First-principles data

crystal	space group	theory	computed band gap [eV]	lab value
Be2Ti3ScSi4	Cm	DFT (PBEsol)	0.00	-
ZnCuYP2	P2/m	DFT (r2SCAN)	0.00	-
Sn2RhBaSb	I4mm	DFT (r2SCAN)	0.00	-
GaLa3	Pm-3m	r2SCANh	0.00	band gap = 0 eV (Cu3Au type, a metal, no gap)
Zn2H4C(CO3)(OH)2	Cmm2	DFT (r2SCAN)	4.27	-
Y2CuSi3	Imm2	DFT (PBEsol)	0.00	-
ZrNiSe2	P3m1	hybrid DFT (HSE06)	0.43	-
Hg4Ag5P8Cl5	C2/m	hybrid DFT (HSE06)	1.95	-